DFT results

When the neutral complex [Pb(H3SiO4)(OH)(H2O)2] in water (seesaw, singlet, ligand bound by 1 O, protonated at O ×3; ligand, in any protonation state: silicate) is calculated with ωB97M-V/SMD//B3LYP-D4 with no outer waters, the highest occupied molecular orbital (HOMO) energy is -9.782 eV, the ε_LUMO (orbital may be diffuse) is 0.678 eV, the continuum solvation energy is -172.7 kJ mol⁻¹ and the net dipole moment is 10.07 D.
When aqueous [Al(C3H2O4)3]³⁻ (octahedral, singlet, ligand bound by 6 carboxyl O; ligand, in any protonation state: malonate) is calculated with ωB97M-V/SMD//B3LYP-D4 with no outer waters, the highest occupied molecular orbital (HOMO) energy is -9.741 eV, the ε_LUMO (orbital may be diffuse) is 0.860 eV, the continuum solvation energy is -1407.0 kJ mol⁻¹ and the μ (center-of-mass origin) is 4.43 D.